Q: What does r2SCAN+rVV10 shifted to the HSE06 gap give for C12H10Br2N2 (space group P2_1/c)?
A: The direct absorption onset at α = 1 μm⁻¹ is 3.98 eV, the calculated energy difference ΔE (absorption onset minus band gap) is 0.12 eV, the direct absorption onset at α = 10 μm⁻¹ is 4.08 eV, the absorption coefficient at 589 nm from direct transitions is 0.00 per μm and the theoretical maximum power conversion efficiency of a 0.5 μm thick solar cell from direct absorption is 0.0 %.

Task: estimate the r2SCAN+rVV10 shifted to the HSE06 gap result for C6H6BFO2 (space group P2_1/c).
Answer: direct absorption onset at α = 1 μm⁻¹ 4.87 eV, calculated energy difference ΔE (absorption onset minus band gap) 0.01 eV, direct absorption onset at α = 10 μm⁻¹ 4.92 eV, absorption coefficient at 589 nm from direct transitions 0.00 per μm and theoretical maximum power conversion efficiency of a 0.5 μm thick solar cell from direct absorption 0.0 %

Q: What does r2SCAN shifted to the HSE06 gap give for TlThF5 (space group P2_1/c)?
A: The direct absorption onset at α = 1 μm⁻¹ is 5.91 eV, the calculated energy difference ΔE (absorption onset minus band gap) is 0.03 eV, the direct absorption onset at α = 10 μm⁻¹ is 5.92 eV, the absorption coefficient at 589 nm from direct transitions is 0.00 per μm and the theoretical maximum power conversion efficiency of a 0.5 μm thick solar cell from direct absorption is 0.0 %.

Q: What does r2SCAN+rVV10 shifted to the HSE06 gap give for C11H16O8 (space group P2_1)?
A: The direct absorption onset at α = 1 μm⁻¹ is 4.86 eV, the calculated energy difference ΔE (absorption onset minus band gap) is 0.65 eV, the direct absorption onset at α = 10 μm⁻¹ is 5.63 eV, the absorption coefficient at 589 nm from direct transitions is 0.00 per μm and the theoretical maximum power conversion efficiency of a 0.5 μm thick solar cell from direct absorption is 0.0 %.

Task: estimate the r2SCAN shifted to the HSE06 gap + spin-orbit coupling result for BiTiO3Cl (space group C2/m).
Answer: direct absorption onset at α = 1 μm⁻¹ 3.83 eV, calculated energy difference ΔE (absorption onset minus band gap) 0.20 eV, direct absorption onset at α = 10 μm⁻¹ 3.98 eV, absorption coefficient at 589 nm from direct transitions 0.00 per μm and theoretical maximum power conversion efficiency of a 0.5 μm thick solar cell from direct absorption 0.2 %

Task: estimate the r2SCAN+U+rVV10 shifted to the HSE06 gap result for Rb2FeCl4 (space group I4/mmm).
Answer: direct absorption onset at α = 1 μm⁻¹ 4.95 eV, calculated energy difference ΔE (absorption onset minus band gap) 0.98 eV, direct absorption onset at α = 10 μm⁻¹ 5.01 eV, absorption coefficient at 589 nm from direct transitions 0.00 per μm and theoretical maximum power conversion efficiency of a 0.5 μm thick solar cell from direct absorption 0.0 %

Q: What does r2SCAN shifted to the HSE06 gap give for K5TlF8 (space group I-4)?
A: The direct absorption onset at α = 1 μm⁻¹ is 5.19 eV, the calculated energy difference ΔE (absorption onset minus band gap) is 0.12 eV, the direct absorption onset at α = 10 μm⁻¹ is 5.61 eV, the absorption coefficient at 589 nm from direct transitions is 0.00 per μm and the theoretical maximum power conversion efficiency of a 0.5 μm thick solar cell from direct absorption is 0.0 %.

Task: estimate the r2SCAN+rVV10 shifted to the HSE06 gap result for SrPb2CdCl8 (space group P2/m).
Answer: direct absorption onset at α = 1 μm⁻¹ 4.44 eV, calculated energy difference ΔE (absorption onset minus band gap) 0.21 eV, direct absorption onset at α = 10 μm⁻¹ 4.88 eV, absorption coefficient at 589 nm from direct transitions 0.00 per μm and theoretical maximum power conversion efficiency of a 0.5 μm thick solar cell from direct absorption 0.0 %

Q: What does r2SCAN+rVV10 shifted to the HSE06 gap give for TlAgCuBr3 (space group P2_1/m)?
A: The direct absorption onset at α = 1 μm⁻¹ is 3.49 eV, the calculated energy difference ΔE (absorption onset minus band gap) is 0.31 eV, the direct absorption onset at α = 10 μm⁻¹ is 4.11 eV, the absorption coefficient at 589 nm from direct transitions is 0.00 per μm and the theoretical maximum power conversion efficiency of a 0.5 μm thick solar cell from direct absorption is 1.5 %.

Q: What does r2SCAN+rVV10 shifted to the HSE06 gap give for C5H7N3S (space group P2_1/c)?
A: The direct absorption onset at α = 1 μm⁻¹ is 4.95 eV, the calculated energy difference ΔE (absorption onset minus band gap) is 0.01 eV, the direct absorption onset at α = 10 μm⁻¹ is 5.03 eV, the absorption coefficient at 589 nm from direct transitions is 0.00 per μm and the theoretical maximum power conversion efficiency of a 0.5 μm thick solar cell from direct absorption is 0.0 %.

Task: estimate the r2SCAN+rVV10 shifted to the HSE06 gap result for C5H7NO3 (space group Fdd2).
Answer: direct absorption onset at α = 1 μm⁻¹ 5.11 eV, calculated energy difference ΔE (absorption onset minus band gap) 0.03 eV, direct absorption onset at α = 10 μm⁻¹ 5.11 eV, absorption coefficient at 589 nm from direct transitions 0.00 per μm and theoretical maximum power conversion efficiency of a 0.5 μm thick solar cell from direct absorption 0.0 %

Task: estimate the r2SCAN shifted to the HSE06 gap result for SrGaO(BO3) (space group Pccn).
Answer: direct absorption onset at α = 1 μm⁻¹ 6.25 eV, calculated energy difference ΔE (absorption onset minus band gap) 0.52 eV, direct absorption onset at α = 10 μm⁻¹ 6.91 eV, absorption coefficient at 589 nm from direct transitions 0.00 per μm and theoretical maximum power conversion efficiency of a 0.5 μm thick solar cell from direct absorption 0.0 %

Task: estimate the r2SCAN shifted to the HSE06 gap + spin-orbit coupling result for NaPbInF6 (space group P4_2nm).
Answer: direct absorption onset at α = 1 μm⁻¹ 5.66 eV, calculated energy difference ΔE (absorption onset minus band gap) 0.02 eV, direct absorption onset at α = 10 μm⁻¹ 5.67 eV, absorption coefficient at 589 nm from direct transitions 0.00 per μm and theoretical maximum power conversion efficiency of a 0.5 μm thick solar cell from direct absorption 0.0 %

Task: estimate the r2SCAN+rVV10 shifted to the HSE06 gap result for orthorhombic CsPbCl3 (space group Pnma).
Answer: direct absorption onset at α = 1 μm⁻¹ 3.21 eV, calculated energy difference ΔE (absorption onset minus band gap) 0.08 eV, direct absorption onset at α = 10 μm⁻¹ 3.92 eV, absorption coefficient at 589 nm from direct transitions 0.00 per μm and theoretical maximum power conversion efficiency of a 0.5 μm thick solar cell from direct absorption 2.7 %

Task: estimate the r2SCAN+U shifted to the HSE06 gap result for 8H hexagonal perovskite Ba2CrTaO6.
Answer: direct absorption onset at α = 1 μm⁻¹ 4.04 eV, calculated energy difference ΔE (absorption onset minus band gap) 0.16 eV, direct absorption onset at α = 10 μm⁻¹ 4.27 eV, absorption coefficient at 589 nm from direct transitions 0.00 per μm and theoretical maximum power conversion efficiency of a 0.5 μm thick solar cell from direct absorption 0.0 %

Q: What does r2SCAN+rVV10 shifted to the HSE06 gap give for CrO3 (space group C2/c)?
A: The direct absorption onset at α = 1 μm⁻¹ is 3.80 eV, the calculated energy difference ΔE (absorption onset minus band gap) is 0.03 eV, the direct absorption onset at α = 10 μm⁻¹ is 3.91 eV, the absorption coefficient at 589 nm from direct transitions is 0.00 per μm and the theoretical maximum power conversion efficiency of a 0.5 μm thick solar cell from direct absorption is 0.3 %.

Q: What does r2SCAN+U shifted to the HSE06 gap give for Fr2Cu3NiF10 (space group P-1)?
A: The direct absorption onset at α = 1 μm⁻¹ is 4.45 eV, the calculated energy difference ΔE (absorption onset minus band gap) is 0.16 eV, the direct absorption onset at α = 10 μm⁻¹ is 4.65 eV, the absorption coefficient at 589 nm from direct transitions is 0.00 per μm and the theoretical maximum power conversion efficiency of a 0.5 μm thick solar cell from direct absorption is 0.0 %.

Q: What does r2SCAN shifted to the HSE06 gap give for K-phase YSiO2N (space group C2/c)?
A: The direct absorption onset at α = 1 μm⁻¹ is 6.25 eV, the calculated energy difference ΔE (absorption onset minus band gap) is 0.48 eV, the direct absorption onset at α = 10 μm⁻¹ is 6.66 eV, the absorption coefficient at 589 nm from direct transitions is 0.00 per μm and the theoretical maximum power conversion efficiency of a 0.5 μm thick solar cell from direct absorption is 0.0 %.

Q: What does r2SCAN shifted to the HSE06 gap give for LaHfTa3O11 (space group C2)?
A: The direct absorption onset at α = 1 μm⁻¹ is 5.23 eV, the calculated energy difference ΔE (absorption onset minus band gap) is 0.23 eV, the direct absorption onset at α = 10 μm⁻¹ is 5.50 eV, the absorption coefficient at 589 nm from direct transitions is 0.00 per μm and the theoretical maximum power conversion efficiency of a 0.5 μm thick solar cell from direct absorption is 0.0 %.

Task: estimate the r2SCAN shifted to the HSE06 gap result for Sr2ZnCoO2Se2 (space group P3m1).
Answer: direct absorption onset at α = 1 μm⁻¹ 3.24 eV, calculated energy difference ΔE (absorption onset minus band gap) 0.02 eV, direct absorption onset at α = 10 μm⁻¹ 3.75 eV, absorption coefficient at 589 nm from direct transitions 0.00 per μm and theoretical maximum power conversion efficiency of a 0.5 μm thick solar cell from direct absorption 2.5 %

Task: estimate the r2SCAN shifted to the HSE06 gap result for Ca5AlTi3NbSi5O25 (space group P-1).
Answer: direct absorption onset at α = 1 μm⁻¹ 4.84 eV, calculated energy difference ΔE (absorption onset minus band gap) 0.18 eV, direct absorption onset at α = 10 μm⁻¹ 5.04 eV, absorption coefficient at 589 nm from direct transitions 0.00 per μm and theoretical maximum power conversion efficiency of a 0.5 μm thick solar cell from direct absorption 0.0 %

Task: estimate the r2SCAN shifted to the HSE06 gap result for Bi(TeO3)F (space group Pca2_1).
Answer: direct absorption onset at α = 1 μm⁻¹ 4.56 eV, calculated energy difference ΔE (absorption onset minus band gap) 0.00 eV, direct absorption onset at α = 10 μm⁻¹ 5.05 eV, absorption coefficient at 589 nm from direct transitions 0.00 per μm and theoretical maximum power conversion efficiency of a 0.5 μm thick solar cell from direct absorption 0.0 %

Q: What does r2SCAN+rVV10 shifted to the HSE06 gap give for Cs3Rb3CdBr8 (space group R-3m)?
A: The direct absorption onset at α = 1 μm⁻¹ is 4.68 eV, the calculated energy difference ΔE (absorption onset minus band gap) is 0.12 eV, the direct absorption onset at α = 10 μm⁻¹ is 5.29 eV, the absorption coefficient at 589 nm from direct transitions is 0.00 per μm and the theoretical maximum power conversion efficiency of a 0.5 μm thick solar cell from direct absorption is 0.0 %.

Q: What does r2SCAN+rVV10 shifted to the HSE06 gap give for Sn(PF6)F (space group P1)?
A: The direct absorption onset at α = 1 μm⁻¹ is 6.39 eV, the calculated energy difference ΔE (absorption onset minus band gap) is 0.15 eV, the direct absorption onset at α = 10 μm⁻¹ is 6.72 eV, the absorption coefficient at 589 nm from direct transitions is 0.00 per μm and the theoretical maximum power conversion efficiency of a 0.5 μm thick solar cell from direct absorption is 0.0 %.